Relaxed structures from a DFT study of these cases:
- a regular Si-Si bond with added H near the interface of SiO2 on Si0.75Ge0.25(001) strained to Si
- a regular Si-Si bond near the interface of SiO2 on Si0.75Ge0.25(001) strained to Si

They can include metastable forms and reference structures, such as a clean host or a free molecule. Learned potentials proposed many of the starting structures, and made any amorphous part.

A periodic cell (Ge20H7O69Si113, net moment 1 μB), relaxed in HSE06:
209
Lattice="10.8886 0 0 0 10.8886 0 0.5327 0.1803 30.2467" pbc="T T T"
O 2.825 8.204 0.16
O 8.33 2.73 0.269
Si 1.665 7.112 0.593
Si 3.94 9.329 0.636
Si 1.282 1.294 0.716
Si 4.418 4.127 0.656
Si 7.258 1.582 0.772
Si 7.468 7.39 0.773
Si 9.158 9.114 0.754
Si 9.442 3.796 0.857
Si 2.826 5.434 1.843
Si 5.593 8.218 1.939
Si 2.825 0.045 1.967
Si 8.327 5.54 1.982
Si 0.11 8.212 1.964
Si 5.694 2.779 2.062
Si 8.306 10.864 2.087
Si 0.061 2.628 2.18
Si 4.216 6.791 3.248
Si 4.221 1.412 3.311
Si 1.519 4.089 3.308
Si 1.482 9.559 3.337
Si 7.01 4.161 3.398
Si 9.717 6.821 3.369
Si 6.869 9.567 3.393
Si 9.626 1.291 3.507
Si 2.888 8.184 4.637
Si 2.895 2.777 4.688
Ge 0.161 5.427 4.746
Ge 5.544 5.462 4.728
Si 8.32 8.212 4.687
Ge 5.523 0.037 4.769
Si 8.328 2.769 4.764
Ge 0.137 10.833 4.82
Ge 1.537 1.411 6.114
Si 4.206 4.09 6.136
Ge 1.557 6.848 6.112
Ge 6.966 6.862 6.105
Si 4.173 9.512 6.114
Ge 6.947 1.423 6.154
Si 9.681 4.073 6.153
Si 9.63 9.494 6.175
Si 0.15 2.739 7.518
Si 5.567 2.774 7.522
Si 2.892 5.459 7.516
Si 8.325 5.457 7.474
Si 0.141 8.172 7.508
Si 5.572 8.21 7.487
Si 2.86 10.889 7.487
Si 8.315 10.905 7.521
Si 4.194 1.391 8.822
Si 6.974 4.118 8.845
Si 9.667 6.81 8.84
Si 9.667 1.393 8.878
Si 1.53 4.078 8.853
Si 4.242 6.845 8.864
Si 1.514 9.53 8.853
Si 6.941 9.544 8.854
Si 2.897 2.747 10.221
Si 8.34 2.805 10.222
Ge 11.024 5.424 10.218
Si 2.911 8.222 10.224
Si 8.313 8.171 10.183
Ge 5.537 10.917 10.206
Ge 11.016 10.867 10.25
Ge 5.6 5.456 10.253
Ge 1.557 1.373 11.63
Ge 6.906 1.471 11.569
Si 4.232 4.078 11.633
Ge 1.563 6.808 11.586
Si 9.619 9.478 11.599
Si 9.672 4.114 11.669
Ge 6.998 6.843 11.673
Si 4.229 9.562 11.656
Si 8.222 10.896 12.841
Si 11.01 8.11 12.927
Si 11.06 2.747 12.969
Si 2.939 5.454 13
Si 5.617 8.246 13.015
Si 5.575 2.796 13.064
Si 8.359 5.476 13.094
Si 2.902 10.9 13.065
Si 9.597 1.335 14.126
Si 1.575 4.072 14.319
Si 4.268 6.886 14.345
Si 1.464 9.455 14.259
Si 4.256 1.403 14.443
Si 6.977 4.129 14.442
Si 6.98 9.615 14.363
Si 9.733 6.843 14.461
Si 10.567 10.482 15.324
Si 8.827 8.753 15.549
Si 8.325 2.599 15.624
Si 2.757 8.109 15.674
Si 2.954 2.826 15.793
Ge 11.075 5.339 15.774
Ge 5.725 5.673 15.802
Ge 5.579 10.882 15.862
O 11.034 0.228 16.76
O 2.077 1.991 16.917
Si 10.035 3.506 16.894
Si 4.13 4.468 17.037
Si 3.912 9.585 17.026
Si 7.258 1.146 17.139
Si 1.766 6.494 17.107
Si 0.548 1.675 17.369
O 2.963 5.486 17.583
Ge 6.786 7.104 17.587
H 2.98 10.552 17.66
O 8.319 10.93 17.726
Si 8.675 9.332 17.823
H 9.588 3.921 18.238
O 4.946 3.924 18.332
O 6.754 2.027 18.408
O 10.123 8.903 18.448
O 1.093 7.062 18.474
Si 5.157 8.524 18.648
H 7.781 8.859 18.905
O 0.441 1.449 18.952
Si 6.249 3.384 19.114
O 7.476 4.448 19.195
O 9.532 6.384 19.204
Si 10.651 7.572 19.221
Si 7.951 5.998 19.435
O 5.715 9.839 19.477
O 4.517 7.543 19.798
Si 10.909 1.218 20.471
O 5.753 3.058 20.599
O 9.299 1.087 20.719
O 11.059 8.036 20.715
O 7.754 6.303 21.029
Si 5.552 10.359 21.004
O 0.673 10.7 20.973
O 4.592 0.753 21.129
O 0.554 2.51 21.247
O 3.179 2.925 21.286
Si 4.46 7.637 21.416
Si 4.648 2.321 21.509
O 7.009 10.782 21.534
Si 10.92 9.366 21.63
Si 8.556 0.161 21.832
O 1.525 4.896 21.803
O 2.958 7.229 21.832
O 4.872 9.149 21.846
O 9.334 9.63 21.86
Si 1.753 3.282 21.977
O 5.475 6.627 22.15
Si 6.971 6.1 22.432
Si 2.277 6.031 22.671
O 6.957 4.542 22.882
O 5.168 2.544 23.025
O 0.763 9.118 23.04
O 8.689 0.882 23.263
O 3.467 5.239 23.425
O 1.666 2.765 23.497
O 7.609 6.963 23.645
Si 6.189 3.49 23.849
O 1.303 6.658 23.787
H 2.128 3.229 24.199
Si 0.609 8.044 24.232
O 9.949 7.743 24.469
Si 8.088 1.186 24.72
O 7.205 2.537 24.656
O 5.355 4.346 24.939
Si 3.943 5.114 24.949
Si 8.527 7.215 24.953
O 7.186 10.8 25.184
O 2.776 4.209 25.621
O 4.078 6.574 25.601
O 1.26 8.619 25.574
O 9.338 1.454 25.71
O 8.7 5.814 25.758
O 7.926 8.36 25.936
O 5.421 8.853 26
H 2.798 10.574 26.042
Si 6.872 9.564 26.188
O 0.754 2.706 26.436
Si 4.534 7.678 26.691
Si 2.111 9.441 26.671
Si 10.141 2.241 26.863
Si 2.03 3.572 26.901
O 9.33 3.608 27.208
Si 8.954 5.188 27.227
O 3.216 8.403 27.287
O 3.107 2.622 27.633
O 5.269 4.181 27.685
O 6.925 10.202 27.68
O 5.388 6.86 27.809
O 1.108 10.004 27.807
O 1.627 4.796 27.858
O 10.174 6.023 27.922
O 5.377 1.476 27.992
O 10.306 1.184 28.085
O 7.592 5.373 28.068
Si 4.566 2.841 28.283
Si 6.014 5.467 28.356
Si 6.155 0.261 28.739
Si 0.568 5.556 28.801
Si 11.007 10.794 28.806
O 9.922 9.754 29.42
O 1.366 6.764 29.517
H 7.732 7.325 29.585
O 5.103 10.229 29.553
O 7.22 0.964 29.717
O 4.426 3.137 29.868
O 10.905 4.497 29.875
H 2.371 2.41 29.987
O 5.779 5.38 29.961
O 0.919 0.4 30.112

A periodic cell (Ge20H7O69Si113, net moment 1 μB), relaxed in HSE06:
209
Lattice="10.8886 0 0 0 10.8886 0 0.5327 0.1803 30.2467" pbc="T T T"
O 2.831 8.201 0.176
O 8.333 2.722 0.273
Si 4.421 4.127 0.641
Si 1.675 7.105 0.609
Si 3.951 9.323 0.648
Si 1.295 1.281 0.716
Si 7.26 1.572 0.771
Si 7.472 7.388 0.785
Si 9.165 9.112 0.764
Si 9.447 3.789 0.858
Si 2.835 5.427 1.855
Si 2.834 0.042 1.98
Si 8.332 5.534 1.99
Si 0.113 8.207 1.977
Si 5.597 8.213 1.957
Si 5.692 2.776 2.057
Si 8.305 10.86 2.1
Si 0.063 2.615 2.181
Si 4.222 1.415 3.326
Si 1.517 4.082 3.317
Si 4.217 6.789 3.266
Si 1.483 9.56 3.349
Si 7.006 4.159 3.403
Si 9.714 6.819 3.385
Si 6.868 9.564 3.412
Si 9.623 1.293 3.519
Si 2.89 2.776 4.709
Ge 5.544 5.46 4.745
Si 2.885 8.185 4.656
Si 8.313 8.205 4.711
Ge 5.521 0.038 4.788
Si 8.323 2.771 4.778
Ge 0.157 5.422 4.76
Ge 0.136 10.836 4.834
Ge 1.529 1.412 6.143
Ge 1.549 6.85 6.13
Ge 6.956 6.856 6.139
Si 4.166 9.516 6.138
Ge 6.942 1.427 6.174
Si 4.199 4.096 6.155
Si 9.673 4.075 6.175
Si 9.624 9.5 6.187
Si 0.136 2.743 7.548
Si 5.559 2.779 7.543
Si 8.315 5.449 7.511
Si 2.882 5.466 7.539
Si 5.557 8.211 7.52
Si 11.019 8.181 7.522
Si 2.855 10.891 7.521
Si 8.309 10.907 7.541
Si 4.188 1.405 8.854
Si 9.649 1.395 8.911
Si 1.52 4.089 8.88
Si 6.96 4.106 8.889
Si 9.655 6.826 8.857
Si 4.219 6.852 8.904
Si 1.497 9.533 8.881
Si 6.932 9.553 8.879
Ge 11.01 5.444 10.235
Si 8.3 8.181 10.21
Ge 5.535 10.932 10.238
Si 2.89 2.763 10.255
Si 8.31 2.776 10.281
Ge 5.583 5.458 10.284
Si 2.875 8.226 10.271
Ge 11.009 10.881 10.282
Ge 1.529 6.808 11.65
Si 9.608 9.491 11.625
Ge 1.546 1.395 11.664
Ge 6.886 1.44 11.675
Si 4.222 4.088 11.684
Si 9.654 4.13 11.671
Ge 6.978 6.854 11.697
Si 4.203 9.593 11.673
Si 8.22 10.842 12.943
Si 11.048 2.794 12.979
Si 10.956 8.122 12.977
Si 5.575 8.26 13.017
Si 5.539 2.803 13.147
Si 2.924 5.458 13.059
Si 8.331 5.464 13.106
Si 2.898 10.935 13.107
Si 9.561 1.407 14.125
Si 1.46 9.454 14.251
Si 1.557 4.079 14.38
Si 4.255 6.919 14.383
Si 6.931 9.546 14.434
Si 6.95 4.162 14.505
Si 9.67 6.836 14.484
Si 4.205 1.438 14.56
Si 10.835 10.81 15.313
Si 8.348 2.658 15.672
Si 2.777 8.185 15.714
Ge 11.08 5.414 15.785
Si 8.357 8.274 15.829
Si 2.998 2.982 15.925
Ge 5.742 5.764 15.866
Ge 5.597 10.905 15.895
O 0.896 0.843 16.273
Si 10.044 3.625 16.938
Si 7.316 1.142 17.14
Si 4.137 4.637 17.098
Si 1.735 6.612 17.127
Si 3.988 9.596 17.101
H 10.822 10.019 17.341
Si 0.738 1.984 17.407
O 2.262 2.551 17.375
Si 9.387 9.637 17.396
Ge 7.002 7.159 17.507
O 2.946 5.638 17.668
O 8.421 10.935 17.682
H 3.087 10.537 17.822
O 4.945 3.976 18.349
H 9.577 3.994 18.282
O 6.742 2.004 18.4
O 0.922 7.3 18.369
Si 5.371 8.529 18.622
O 11.182 1.263 18.782
O 9.499 8.706 18.757
Si 6.242 3.374 19.095
O 7.476 4.423 19.163
O 9.621 6.176 19.337
Si 10.504 7.542 19.296
Si 8 5.943 19.418
O 5.929 9.829 19.474
O 4.772 7.498 19.761
Si 10.898 1.202 20.363
O 5.774 3.06 20.589
O 9.31 1.125 20.726
O 11.042 8.04 20.739
O 0.671 10.706 20.91
O 4.629 0.741 21.047
O 0.633 2.541 20.979
O 7.695 6.296 20.983
Si 5.626 10.368 20.975
O 3.214 2.909 21.29
Si 4.551 7.63 21.366
Si 4.679 2.297 21.486
Si 10.925 9.394 21.623
O 7.027 10.839 21.6
O 1.563 4.921 21.667
O 3.026 7.212 21.691
Si 1.747 3.303 21.85
O 4.907 9.157 21.782
Si 8.583 0.209 21.858
O 9.352 9.676 21.895
O 5.499 6.653 22.223
Si 6.992 6.089 22.428
Si 2.311 6.048 22.555
O 6.963 4.53 22.878
O 5.204 2.495 23.003
O 0.794 9.175 23.024
O 8.729 0.941 23.282
O 1.498 2.808 23.361
O 3.454 5.239 23.362
O 7.694 6.938 23.615
O 1.332 6.697 23.654
Si 6.187 3.474 23.838
H 1.943 3.24 24.094
Si 0.657 8.062 24.184
O 10.008 7.749 24.468
Si 8.094 1.201 24.734
O 7.2 2.546 24.68
O 5.315 4.328 24.899
Si 3.912 5.114 24.893
Si 8.582 7.215 24.938
O 7.199 10.799 25.17
O 1.339 8.599 25.526
O 2.733 4.224 25.567
O 4.066 6.568 25.561
O 9.33 1.454 25.743
O 8.746 5.821 25.758
O 7.956 8.363 25.905
O 5.445 8.828 25.965
H 2.812 10.586 26.063
Si 6.888 9.555 26.166
O 0.765 2.696 26.417
Si 4.546 7.659 26.655
Si 2.135 9.43 26.659
Si 10.157 2.241 26.877
Si 2.037 3.576 26.871
O 9.361 3.616 27.224
Si 8.983 5.196 27.231
O 3.246 8.398 27.276
O 3.133 2.636 27.585
O 5.317 4.156 27.666
O 6.924 10.187 27.664
O 1.634 4.784 27.85
O 5.398 6.835 27.769
O 1.095 9.963 27.781
O 10.196 6.033 27.934
O 5.375 1.456 27.995
O 10.342 1.183 28.096
O 7.615 5.383 28.063
Si 4.582 2.835 28.264
Si 6.034 5.456 28.338
Si 6.165 0.244 28.736
Si 0.586 5.546 28.806
Si 11.03 10.776 28.8
O 9.935 9.756 29.432
O 1.392 6.747 29.527
H 7.728 7.327 29.599
O 5.121 10.212 29.562
O 7.233 0.952 29.711
O 4.423 3.146 29.846
O 10.914 4.489 29.878
O 5.781 5.378 29.942
H 2.38 2.411 29.997
O 0.974 0.369 30.092

A periodic cell (Ge20H7O69Si113, charge -1), relaxed in HSE06:
209
Lattice="10.8886 0 0 0 10.8886 0 0.5327 0.1803 30.2467" pbc="T T T"
O 2.829 8.211 0.153
O 8.332 2.738 0.265
Si 1.668 7.12 0.592
Si 3.943 9.336 0.634
Si 1.284 1.299 0.71
Si 4.423 4.136 0.66
Si 7.261 1.591 0.771
Si 7.475 7.396 0.774
Si 9.165 9.12 0.756
Si 9.442 3.802 0.863
Si 2.83 5.443 1.843
Si 5.598 8.227 1.935
Si 2.829 0.053 1.963
Si 8.333 5.548 1.985
Si 0.118 8.221 1.964
Si 5.702 2.789 2.063
Si 8.312 10.874 2.085
Si 0.065 2.632 2.178
Si 4.224 6.8 3.247
Si 4.228 1.42 3.308
Si 1.525 4.095 3.305
Si 1.491 9.568 3.337
Si 7.018 4.17 3.401
Si 9.727 6.829 3.369
Si 6.876 9.576 3.389
Si 9.632 1.299 3.508
Si 2.9 8.195 4.638
Si 2.905 2.787 4.685
Ge 0.172 5.436 4.745
Ge 5.556 5.476 4.73
Si 8.332 8.224 4.681
Ge 5.533 0.048 4.767
Si 8.339 2.78 4.767
Ge 0.15 10.846 4.819
Ge 1.55 1.424 6.114
Si 4.218 4.1 6.132
Ge 1.57 6.857 6.112
Ge 6.983 6.876 6.103
Si 4.187 9.523 6.113
Ge 6.958 1.432 6.154
Si 9.694 4.084 6.154
Si 9.644 9.506 6.17
Si 0.166 2.754 7.518
Si 5.58 2.787 7.52
Si 2.908 5.469 7.515
Si 8.342 5.473 7.473
Si 0.155 8.187 7.503
Si 5.592 8.225 7.486
Si 2.877 10.902 7.486
Si 8.332 10.916 7.518
Si 4.213 1.403 8.824
Si 6.989 4.135 8.838
Si 9.686 6.827 8.839
Si 1.531 9.543 8.848
Si 9.683 1.407 8.873
Si 1.547 4.092 8.856
Si 4.265 6.854 8.856
Si 6.964 9.557 8.857
Si 2.916 2.759 10.223
Si 8.358 2.826 10.211
Ge 11.051 5.451 10.218
Si 2.938 8.235 10.209
Si 8.332 8.182 10.19
Ge 5.567 10.939 10.207
Ge 11.03 10.878 10.243
Ge 5.617 5.468 10.253
Ge 1.571 1.381 11.625
Ge 6.93 1.504 11.57
Si 4.251 4.09 11.639
Ge 1.603 6.831 11.585
Si 9.64 9.494 11.602
Si 4.259 9.57 11.641
Si 9.69 4.139 11.655
Ge 7.016 6.848 11.68
Si 8.244 10.922 12.833
Si 11.077 2.778 12.948
Si 11.045 8.131 12.92
Si 2.973 5.474 13.007
Si 5.636 8.256 13.017
Si 2.931 10.903 13.043
Si 5.599 2.822 13.078
Si 8.381 5.481 13.103
Si 9.625 1.371 14.105
Si 1.591 4.088 14.307
Si 1.51 9.47 14.254
Si 7.016 9.626 14.341
Si 4.266 1.404 14.425
Si 4.31 6.886 14.374
Si 9.753 6.88 14.434
Si 6.993 4.152 14.483
Si 10.606 10.516 15.277
Si 8.927 8.84 15.464
Si 8.324 2.567 15.635
Si 2.769 8.101 15.682
Si 2.969 2.832 15.775
Ge 11.075 5.35 15.752
Ge 5.57 10.868 15.835
Ge 5.795 5.738 15.877
O 11.03 0.25 16.738
O 2.085 2.014 16.91
Si 10.033 3.514 16.873
Si 4.174 4.467 17.008
Si 3.939 9.559 17.034
Si 7.251 1.067 17.141
Si 1.776 6.465 17.111
Si 0.551 1.691 17.347
O 2.985 5.459 17.559
Ge 6.889 7.218 17.679
H 3.003 10.532 17.657
O 8.196 10.751 17.692
Si 8.52 9.106 17.789
H 9.588 3.932 18.217
O 4.95 3.858 18.305
O 10.061 8.687 18.266
O 6.79 1.987 18.407
O 1.107 6.962 18.507
Si 5.157 8.488 18.689
O 0.432 1.469 18.937
Si 6.251 3.338 19.103
O 7.452 4.422 19.226
Si 10.619 7.479 19.177
H 7.917 8.914 19.18
O 9.546 6.254 19.27
Si 7.935 5.975 19.47
O 5.644 9.842 19.514
O 4.419 7.564 19.835
Si 10.882 1.216 20.444
O 5.729 2.998 20.584
O 9.272 1.09 20.703
O 11.004 8.042 20.652
O 0.637 10.692 20.942
Si 5.517 10.345 21.037
O 7.764 6.264 21.079
O 4.535 0.723 21.193
O 0.528 2.493 21.252
O 3.155 2.922 21.29
Si 4.428 7.633 21.445
Si 4.619 2.301 21.512
Si 10.878 9.352 21.58
O 6.972 10.802 21.556
Si 8.529 0.165 21.814
O 1.498 4.887 21.814
O 2.929 7.236 21.894
O 4.876 9.127 21.905
O 9.304 9.636 21.862
Si 1.725 3.27 21.974
O 5.446 6.599 22.152
Si 6.944 6.084 22.447
Si 2.244 6.019 22.69
O 6.936 4.528 22.911
O 5.133 2.546 23.03
O 0.734 9.083 22.988
O 8.677 0.893 23.25
O 3.436 5.221 23.439
O 1.639 2.758 23.499
O 7.558 6.954 23.677
O 1.259 6.634 23.808
Si 6.16 3.474 23.858
H 2.114 3.223 24.19
Si 0.577 8.042 24.203
O 9.915 7.761 24.463
Si 8.079 1.181 24.706
O 7.171 2.515 24.669
O 5.331 4.329 24.957
Si 3.927 5.106 24.954
Si 8.505 7.213 24.957
O 7.194 10.782 25.178
O 1.238 8.644 25.533
O 2.761 4.209 25.637
O 4.073 6.57 25.598
O 9.327 1.462 25.701
O 8.708 5.812 25.758
O 7.908 8.343 25.963
O 5.407 8.861 26.007
H 2.79 10.58 26.026
Si 6.866 9.56 26.19
O 0.743 2.705 26.449
Si 2.091 9.447 26.64
Si 4.517 7.681 26.684
Si 10.125 2.242 26.861
Si 2.019 3.572 26.913
O 9.318 3.61 27.215
Si 8.948 5.191 27.228
O 3.188 8.401 27.262
O 3.096 2.624 27.647
O 5.254 4.191 27.689
O 6.921 10.213 27.678
O 5.367 6.869 27.812
O 1.09 10.009 27.781
O 1.619 4.799 27.866
O 10.164 6.025 27.932
O 5.373 1.487 27.991
O 10.284 1.181 28.081
O 7.578 5.384 28.058
Si 4.559 2.848 28.289
Si 6.003 5.478 28.354
Si 6.153 0.271 28.737
Si 0.562 5.563 28.808
Si 11.003 10.797 28.794
O 9.927 9.755 29.42
O 1.364 6.773 29.517
O 5.101 10.238 29.549
H 7.743 7.329 29.586
O 7.219 0.974 29.715
O 4.431 3.143 29.875
O 10.907 4.504 29.883
H 2.374 2.424 29.992
O 5.778 5.39 29.96
O 0.933 0.409 30.087

A periodic cell (Ge20H7O69Si113, charge -1), relaxed in HSE06:
209
Lattice="10.8886 0 0 0 10.8886 0 0.5327 0.1803 30.2467" pbc="T T T"
O 2.813 8.179 0.169
O 8.321 2.701 0.273
Si 1.656 7.085 0.612
Si 3.927 9.305 0.646
Si 1.27 1.266 0.723
Si 4.401 4.12 0.66
Si 9.14 9.097 0.749
Si 7.239 1.562 0.782
Si 7.455 7.365 0.772
Si 9.439 3.764 0.858
Si 2.811 5.409 1.862
Si 5.578 8.187 1.944
Si 2.806 0.014 1.979
Si 8.317 5.51 1.977
Si 0.087 8.186 1.967
Si 5.67 2.756 2.064
Si 8.282 10.835 2.095
Si 0.046 2.593 2.19
Si 4.202 1.382 3.323
Si 1.502 4.055 3.323
Si 4.201 6.764 3.26
Si 1.461 9.526 3.346
Si 6.996 4.131 3.397
Si 9.695 6.789 3.378
Si 6.848 9.531 3.406
Si 9.607 1.256 3.516
Si 2.864 8.149 4.649
Si 2.871 2.738 4.708
Ge 5.525 5.424 4.733
Si 8.288 8.164 4.705
Si 8.305 2.732 4.77
Ge 0.135 5.39 4.759
Ge 0.115 10.795 4.834
Ge 5.499 10.889 4.783
Ge 1.512 1.369 6.139
Si 4.189 4.054 6.147
Ge 1.535 6.81 6.125
Ge 6.932 6.808 6.133
Si 4.146 9.471 6.129
Ge 6.928 1.384 6.167
Si 9.655 4.03 6.167
Si 9.604 9.451 6.18
Si 5.545 2.733 7.535
Si 11.004 2.694 7.541
Si 2.869 5.419 7.529
Si 8.289 5.393 7.501
Si 10.995 8.128 7.517
Si 5.528 8.158 7.51
Si 2.834 10.84 7.513
Si 8.289 10.855 7.532
Si 4.183 1.344 8.835
Si 9.632 6.76 8.843
Si 9.634 1.336 8.904
Si 1.507 4.037 8.862
Si 6.947 4.047 8.892
Si 4.194 6.801 8.905
Si 1.469 9.486 8.872
Si 6.913 9.489 8.858
Si 2.876 2.698 10.221
Ge 10.982 5.373 10.217
Si 8.282 8.12 10.191
Ge 5.523 10.861 10.218
Si 8.295 2.7 10.282
Ge 5.574 5.41 10.279
Si 2.829 8.171 10.264
Ge 10.988 10.823 10.289
Si 4.205 4.014 11.641
Ge 1.459 6.762 11.636
Si 9.578 9.423 11.623
Si 4.173 9.536 11.648
Ge 1.545 1.34 11.653
Ge 6.887 1.335 11.667
Si 9.659 4.04 11.667
Ge 6.981 6.803 11.693
Si 11.049 2.7 13.003
Si 2.874 5.391 12.971
Si 10.887 8.059 13.009
Si 5.528 8.193 12.979
Si 8.211 10.748 12.982
Si 5.528 2.707 13.085
Si 8.329 5.37 13.077
Si 2.88 10.874 13.103
Si 9.622 1.256 14.179
Si 4.257 6.755 14.275
Si 1.428 9.399 14.252
Si 1.572 4.037 14.358
Si 6.903 4.077 14.41
Si 6.856 9.458 14.447
Si 4.194 1.398 14.539
Si 9.597 6.749 14.528
Si 10.929 10.747 15.511
Si 8.368 2.632 15.585
Si 2.824 8.085 15.58
Ge 5.979 5.886 15.678
Ge 11.127 5.394 15.785
Si 3.09 3.022 15.901
Si 8.17 8.117 15.882
Ge 5.607 10.911 15.901
O 1.072 0.859 16.298
Si 10.064 3.594 16.882
Si 4.4 4.683 16.914
Si 3.937 9.558 16.972
Si 9.467 9.709 16.979
Si 7.388 1.166 17.116
Si 1.904 6.537 17.077
Si 0.832 2.028 17.387
O 2.327 2.668 17.361
O 3.175 5.62 17.53
H 2.958 10.464 17.63
O 8.488 10.921 17.577
Ge 7.246 7.715 18.083
O 5.176 4.016 18.2
H 9.584 3.971 18.224
O 10.259 8.936 18.207
O 6.964 2.071 18.416
O 1.246 7.121 18.449
Si 5.19 8.652 18.666
O 0.381 1.317 18.774
H 7.952 8.801 18.97
Si 6.413 3.457 19.051
Si 10.769 7.68 19.098
O 7.611 4.556 19.209
O 9.729 6.425 19.231
Si 8.144 6.074 19.511
O 5.567 10.057 19.454
O 4.588 7.652 19.825
Si 10.951 1.339 20.346
O 5.846 3.122 20.524
O 11.129 8.254 20.572
O 9.36 1.275 20.712
O 0.675 2.713 20.908
Si 5.559 10.508 20.995
O 0.722 10.885 20.989
O 7.97 6.304 21.124
O 4.581 0.877 21.207
O 3.272 3.122 21.198
Si 4.582 7.747 21.434
O 7.043 10.956 21.425
Si 4.712 2.465 21.453
Si 10.949 9.517 21.552
O 1.598 5.07 21.688
Si 8.585 0.307 21.764
Si 1.8 3.448 21.785
O 9.36 9.775 21.771
O 3.082 7.369 21.894
O 5.007 9.254 21.874
O 5.606 6.71 22.129
Si 7.089 6.169 22.464
Si 2.34 6.149 22.633
O 5.196 2.7 22.979
O 7.042 4.625 22.962
O 0.743 9.2 22.976
O 8.668 0.96 23.238
O 1.578 2.876 23.278
O 3.479 5.3 23.409
O 1.325 6.752 23.729
O 7.689 7.054 23.684
Si 6.214 3.572 23.867
H 2.042 3.271 24.02
Si 0.656 8.146 24.185
O 10.023 7.835 24.555
Si 8.066 1.215 24.701
O 7.174 2.563 24.682
Si 3.925 5.142 24.938
O 5.355 4.41 24.956
Si 8.595 7.284 24.996
O 7.178 10.813 25.161
O 1.391 8.752 25.472
O 2.758 4.205 25.573
O 4.024 6.59 25.625
O 9.314 1.464 25.701
O 8.752 5.865 25.778
O 7.964 8.408 25.984
O 5.44 8.837 25.982
Si 6.873 9.586 26.181
H 2.859 10.685 26.163
O 0.743 2.693 26.388
Si 4.529 7.69 26.694
Si 2.151 9.507 26.674
Si 10.132 2.244 26.846
Si 2.01 3.575 26.855
O 9.342 3.623 27.197
Si 8.954 5.201 27.237
O 3.233 8.449 27.297
O 3.079 2.637 27.612
O 5.243 4.179 27.683
O 6.894 10.231 27.669
O 1.582 4.796 27.806
O 5.375 6.86 27.811
O 1.072 9.988 27.781
O 5.331 1.474 28.007
O 7.568 5.36 28.043
O 10.146 6.029 27.984
O 10.303 1.188 28.069
Si 4.53 2.847 28.282
Si 5.996 5.462 28.353
Si 6.122 0.263 28.747
Si 0.56 5.528 28.812
Si 10.989 10.788 28.793
O 9.901 9.754 29.416
O 1.378 6.72 29.527
H 7.714 7.303 29.585
O 5.086 10.212 29.56
O 7.194 0.962 29.719
O 4.386 3.147 29.864
O 10.919 4.444 29.874
H 2.365 2.387 30.004
O 5.768 5.367 29.958
O 0.917 0.383 30.092
